scalar-relativistic ωB97M-V predicts that an isolated system of one neutral fluorine atom and one neutral lutetium atom (lowest state found, impact parameter b = 0, vs. Ecm) (remark: not checked against measurements) has a r_min at 1 eV of 1.398 Å, a r_min at 3 eV of 1.361 Å, a r_min at 10 eV of 1.264 Å, a r_min at 30 eV of 1.106 Å, a r_min at 100 eV of 0.885 Å and a r_min at 300 eV of 0.688 Å.
r2SCAN meta-GGA predicts that P42/nmc tetragonal HfO2 containing 6.25% silicon on the metal sites (in-plane lattice fixed to the polar phase's (111) plane at +2% biaxial strain, most stable orientation of this phase, one Hf30Si2O64 special quasirandom structure) (remark: the same calculation in r2SCAN+rVV10 missed its lab check; the tetragonal cell is distorted, and is tetragonal only on average) has a mean static dielectric constant at fixed strain of 27.6, a static ε^S33 in the film frame, fourfold axis at ~55° to the film normal of 27.8, a lowest principal low-frequency permittivity at constant strain, electronic plus ionic of 20.8, an intermediate principal component of the static permittivity tensor (clamped) of 29.9 and a maximum principal value of the clamped static dielectric tensor (constant strain) of 32.2.
HSE06 ΔSCF on HSE06+D3(BJ) geometries gives a Hf atom (bonded to 5 O at 1.93 to 2.42 Å and 1 S at 2.92 Å; 1.4 Å into the amorphous HfO2 from the interface) in a stack of a-HfO2 on monolayer MoS2 (remark: atoms' shifts narrowly missed their lab check; one small model of the interface; the frozen core made Hf's shifts 21% too large in test molecules) a Hf 4f BE shift (reference: mean peak position inside the amorphous HfO2 film) of -0.16 eV.
HSE06-D3(BJ)//r2SCAN+rVV10 predicts that the etch step *Zn + *OH + HCl(g) → *Zn-Cl + H2O(g) (HCl turning OH into H2O, with its Cl going to Zn; once the site has reacted with 1 HCl) on amorphous InGaZnO4 at zero adsorbate coverage (1.16 nm² slab cell) (remark: not checked against measurements; one patch of a glass that a learned potential made) has a ΔE (separated reactants → separated products) of 0.31 eV.
rev-vdW-DF2 predicts that zinc incorporated at one Si lattice site 1.5 Å beneath the IrSi(011) surface (Si-terminated) (indices refer to a cell with b < a < c) (remark: this method missed its lab check on pure metals) has a formation energy of substitutional Zn on the Si site (referenced to the elemental solids) of 1.70 eV and an energy change on moving the impurity to this site from an equivalent site 4.5 Å below the surface of 0.04 eV.
B3LYP-D4/C-PCM with no outer waters predicts that aqueous C3H6NO3⁻ (singlet, protonated at alcohol O; ligand, in any protonation state: L-serinate) has a maximum harmonic frequency ω_max of 3635 cm^-1.
GGA-PBEsol predicts that perovskite SrTiO3 with 4 Ba for Sr in 8 formula units (one quasi-random cell, (001) film clamped to the lattice of SrMoO3, space group Cc, pseudocubic axes a ≤ b) (remark: the same calculation in r2SCAN+rVV10 missed its lab check; for one orientation of the dopants; the cell is polar, so this may be a frozen ferroelectric's response; r2SCAN+rVV10 missed a lab check of how strain shifts anatase's soft mode; omits the quantum motion that keeps real SrTiO3 non-polar) has a soft-mode frequency along the a axis of 139 cm^-1, a wavenumber of the soft transverse optical phonon polarised along b of 139 cm^-1, an ω_soft (E ∥ c) of 86 cm^-1, a soft-mode share of the a-axis lattice permittivity of 0.27, a soft-mode fraction of the ionic dielectric constant along b of 0.27 and a soft-mode fraction of the ionic dielectric tensor component ε_ion,cc of 0.51.
DFT-LDA predicts that wurtzite GaN with Er on 41.7% of the cation sites (stress-free, one quasi-random Ga28Er20N48 cell, single domain) (remark: not checked against measurements) has a stress-form piezoelectric constant (e33) of 1.99 C/m2, a stress-form piezoelectric constant (e31) of -0.61 C/m2, a stress-form piezoelectric constant (e15) of -0.33 C/m2 and an e31,f piezoelectric coefficient of a substrate-clamped film of -1.91 C/m2.
HSE06 hybrid DFT gives a pair made of a missing C atom and a substitutional Ti impurity at the Si site in 4H-carborundum (C_h–Si_k site pair, total magnetization 0 μ_B (q = 0) and 1 μ_B (q = -1)) (remark: the spin is unsure; a lower electronic state was found; from an extrapolated curve; such barriers missed their lab check, and real ones can be far lower) a classical barrier to electron trapping by the defect in charge state 0, from configuration-coordinate curves of 0.33 eV.
r2SCAN+rVV10 predicts that vacancy-compensated Mg-doped Pca2₁ Hf0.5Zr0.5O2, Mg on 3.12% of cation sites and vacancies on 1.56% of O sites (in-plane lattice fixed to the polar phase's (001) plane at 0% biaxial strain, most stable orientation of this phase, one Zr16Hf15MgO63 special quasirandom structure) (remark: not checked against measurements) has a smallest of the three pseudocubic lattice parameters of 5.038 Å, an intermediate pseudocubic lattice parameter of 5.075 Å and a longest pseudocubic lattice parameter of 5.241 Å.
LAK ΔSCF on r2SCAN geometries gives a Ga atom (neighbours O at 1.81, 1.86 and 1.88 Å; H at 1.58 Å; nearest metal In at 3.04 Å; 1.58 Å from the defect) at an O vacancy holding one H (charge -1; as H on metal; the missing O was bonded to 1 In and 2 Ga; nearest metals Ga at 1.9 Å, In at 2.5 Å, Ga at 2.7 Å, In at 3.0 Å and In at 3.6 Å) in amorphous indium gallium zinc oxide with an atomic ratio of In:Ga:Zn = 1:2:1 (remark: not checked against measurements; a learned potential made the glass; metals trap two of the electrons, and in HSE06 such forms are almost never as stable as charge +1; includes a lasting rearrangement of the glass; without the cell's charged background, about 0.2 eV higher per unit of positive charge) a ΔBE(Ga 2p) relative to the Ga mean in the defect-free film of -0.29 eV.
transition-state theory on HSE06-D3(BJ)//r2SCAN+rVV10 gives the reaction Hf(NMe2)4 → HfC8H24N4(H)* (in which the surface's O-H bond parts, with what it took from the surface in brackets; Hf(NMe2)4 = tetrakis(dimethylamido)hafnium) at a full inhibitor layer of (dimethylamino)trimethylsilane (bound by SiMe3(NMe2) + H* → SiC3H9* + C2H7N; 2.5 per nm²) on amorphous HfO2 with 6.7 OH/nm² (cell footprint 1.19 nm², gas pressure set to 10 Pa) (remark: not checked against measurements; a product has no bond to the surface, and might desorb; one patch of a glass that a learned potential made; the product can fall back, so it assumes a further step that takes 1 s; with estimated vibrations) a log10 of the net turnover frequency in s⁻¹ at 150 °C, neglecting competing reactions of -13.1, a log10 of the net turnover frequency in s⁻¹ at 250 °C, neglecting competing reactions of -14.6 and a log10 of the net turnover frequency in s⁻¹ at 350 °C, neglecting competing reactions of -15.6.